DFT results

Crystal; Symmetry; Case; Functional; Remark; Result
amorphous Zr2Al2O7; -; reaction Zr-O + H2 → Zr-H + H-O of one molecule with one Zr-O bond, at one 2.12 Å bond picked for a low transition state, with the attacked Zr bonded to 6 O, and the leaving O to 2 Al and 1 Zr at angles of 108° and 130° to the bond; rev-vdW-DF2 on r2SCAN+rVV10 geometries; "not checked against measurements; a learned potential made the glass; the search is unsure in glasses with a metal"; relative energy ΔE of the reactant complex (free gas + empty glass = 0) 0.46 eV
bare Au(111); -; ordered monolayer of the sulfonic acid C18H38O3S (R-SO3H → RSO3* + ½ H2, R = octadecyl), 3.43 molecules per nm², 1 per cell; rev-vdW-DF2; without the herringbone reconstruction; "number of gauche dihedrals in the tail chains 0 per cell; mean molecule–substrate bond count 2 per molecule; mean O_ads–Au_surf bond length 2.28 Å"
a-InGaZnO₄ with 6.9 surface OH sites per nm²; -; "band of the scissor of SiH2 bonded to two O (mixed with the bend of OH bonded to Ga and In; one mode per cell) at the reacting site after the step O-SiH2(NEt2)* + H2O → O-SiH2(OH)* + HNEt2 (earlier: SiH2(NEt2)2 binds at O-H and loses NEt2 as HNEt2), simulation cell of 1.2 nm²"; r2SCAN+rVV10; "one small patch, and a learned potential made the glass; the product may have lower forms"; participation of the named motion in the band 72 %
reaction H2O2* → 2 OH* on Ir(111) precovered with 2.5 Me-amd per nm²; -; 1.61 nm² cell, Me-amd: N,N'-dimethylacetamidinate; optB88-vdW//rev-vdW-DF2; "the same calculation in rev-vdW-DF2 missed its lab check on clean surfaces' barriers; any barrier to entering the layer is left out"; ETS relative to the gas-phase reactant -0.79 eV
an O vacancy near the interface of amorphous SiO2 on β-Ga2O3(-201); -; 6.1 Å into the β-Ga2O3 from interface 1, total charge +1, reaction: H in the O vacancy → the vacancy + H on a nearby anion; HSE06 + transition-state theory with a kT/h prefactor; "one path at one site in one model; not checked against measurements"; "lg(kf/s⁻¹), ZPE-corrected, at 125 °C -8.7; lg(kf/s⁻¹), ZPE-corrected, at 400 °C 0.3; common logarithm of the zero-point-corrected back-reaction rate in s⁻¹ at 125 °C 1.9; common logarithm of the zero-point-corrected back-reaction rate in s⁻¹ at 400 °C 6.6"
diamond cubic Si; Fd-3m; B on Si's site next to Pt on Si's site, net spin 1 μB at charge 0 and 0 μB at charge -1; r2SCAN + one-dimensional multiphonon theory with HSE06 coupling; "from an extrapolated curve; other routes probably dominate; such values missed their lab check badly, and real capture can be far faster"; "direct nonradiative multiphonon electron capture cross section at T = 300 K, initial charge state 0 1.2e-16 cm²; σp(T = 300 K) for direct multiphonon capture of a hole at a defect of charge -1 3.4e-22 cm²"
In-Ga-Zn oxide (amorphous, 4:1:1 metal atomic ratio); -; "Ga atom (with a share of the trapped electrons; neighbours O at 1.86, 1.91 and 1.96 Å; nearest metal In at 2.78 Å; 4.8 Å from the defect) at an O vacancy holding one H (charge -1; as H on metal; the missing O was bonded to 3 In; nearest metals In at 2.0 Å, In at 2.1 Å, In at 2.3 Å, In at 3.1 Å and In at 3.3 Å)"; HSE06 ΔSCF on r2SCAN geometries; "not checked against measurements; a learned potential made the glass; metals trap two of the electrons, and in HSE06 such forms are almost never as stable as charge +1; includes a lasting rearrangement of the glass; without the cell's charged background, about 0.2 eV higher per unit of positive charge"; ΔEB(Ga 2p) with respect to the pristine-film Ga average -0.23 eV
the reaction Rh(cod)(Cp)* → Rh(cyclo[CH2CH2CHCHCH2CHCHCH])(Cp)* + H* on Rh(211) precovered with 7.3 CO per nm²; -; 1.78 nm² cell, cod: 1,5-cyclooctadiene; optB88-vdW//rev-vdW-DF2; "the same calculation in rev-vdW-DF2 missed its lab check on clean surfaces' barriers; an adsorbate's ring lies on the surface, and has nearly left its metal; the barrier may be far too high, as the path may not begin at the reactant's lowest pose"; forward barrier Ea,fwd, referenced to the adsorbed reactant 1.11 eV
indium gallium oxide (amorphous, 1 In per 2 Ga); -; "In atom (neighbours O at 2.01, 2.13, 2.14, 2.18 and 2.53 Å; nearest metal Ga at 3.06 Å; 3.88 Å from the defect) at an O vacancy (charge +2; the missing O was bonded to 2 In and 2 Ga; nearest metals In at 2.0 Å, Ga at 2.3 Å, Ga at 2.4 Å, In at 2.5 Å and In at 3.5 Å)"; HSE06 on r2SCAN geometries; "such values missed their lab check, which had only other elements; a learned potential made the glass"; "¹¹⁵In nuclear quadrupole coupling constant (C_Q) -380 MHz; electric field gradient asymmetry parameter 0.32"
the product complex of the gas-phase ligand exchange Nb((CH3)3CN)(N(CH3)2)3 + AlH(CH3)2 → NbH((CH3)3CN)(N(CH3)2)2 + Al(N(CH3)2)(CH3)2; -; singlet; r2SCAN-D4//ωB97X-D3(BJ); not checked against measurements; H − H(separated reactants) at 298 K -181.9 kJ mol⁻¹
W substituting for Sc at the coincidence interface of Al₃Sc(111) with N-terminated TiN(111); -; one solute per 0.87 nm² of interface, lattice-matched at 1:4 surface cells with a 0° twist, mismatch strain of -3.4% and -3.4% taken up by TiN; RPBE; "the same calculation in r2SCAN missed its lab check; an idealized interface, with no sites tried inside the TiN; the conductor would break within itself first"; Δ(2γ_int) per solute atom in the Rice-Wang model, solute on the Al₃Sc fracture surface (negative = embrittling) -0.68 eV
NH₃-assisted hydrolysis of the Si–Ge bond in the SiGe cluster model SiH(OH)₂-GeH₃ in aqueous solution; -; 3 extra explicit H2O, [etchant] = 1 M, associative pathway; LC-ωPBE-D3(BJ)/SMD//B3LYP-D4; "this method missed its lab check; in ωB97M-V/SMD it lies below a neighboring minimum, so is no barrier from that side"; ΔG_TS2 relative to the free reactants (Si-Ge breaking, T = 25 °C) 50.3 kJ mol⁻¹
bare hexagonal La₂O₃(0001) surface; -; O atom (bonded to H and C, and to 2 La of the surface) of intact adsorbed HCOOH, adsorbate coverage of 0.83 per nm²; HSE06 ΔSCF on r2SCAN+rVV10 geometries; "not checked against measurements; at best metastable, as a reacted form is lower; a bond of the surface opens; a little less sure, as it converged slowly"; O 1s core-level shift with respect to the O atom bound to H and C in gaseous HCOOH -3.74 eV
O-vacancy defect near the interface between HfO₂ and GaN(0001); -; N-face (000-1) GaN/a-HfO₂ interface 2, site 1.5 Å into the HfO₂, bonded to 3 Hf; r2SCAN; "one site in one model; the defect moves or rebonds away from this site; the same calculation in HSE06 missed its lab check"; trap energy ET − EV for the +1/0 transition, with respect to the GaN valence band 1.56 eV
siloxane-bridged (0001) face of α-quartz SiO₂, starting bare, with an added HF loading of 3.5 per nm²; -; recoil ejection of SiF(OH) from the surface, SiF(OH) launched outward along the surface normal with 19.79 eV, all its atoms at one velocity, 2 Si-O surface bonds, Si 2.08 Å below the highest atom, 1.44 nm² cell at 0 K, single run, the outgoing fragment being the kicked atoms with any ligands still hanging on, minus any that broke away; r2SCAN molecular dynamics; -; decelerating force on the departing fragment at 184.09 fs 1.67 eV/Å
hydroxylated w-ZnO(0001) with a bridging OH coverage of 5.6 nm⁻²; -; "surface Zn atom (bonded to 3 O, and to N of the adsorbate; 1.1 Å below the adsorbate-free surface's top heavy atom) beside the adsorbed product of the step O-Sn(NMe2)3* + H2O → O-Sn(NMe2)2(OH)* + HNMe2 (earlier: Sn(NMe2)4 binds at O-H and loses NMe2 as HNMe2), adsorbate coverage of 0.92 per nm²"; r2SCAN on r2SCAN+rVV10 geometries; "the slab has an unscreened polarization field; the product may have lower forms"; "Zn Bader charge (ground state) 1.24 e; Bader charge on core-ionised Zn, counting the hole's positive charge 1.80 e"